crystal, symmetry, functional, volume [Å³ per atom]
Cd2SnS2Te, "Imm2, #44", PBEsol, 23.4
AgIn, "P-6m2, #187", PBE, 21.4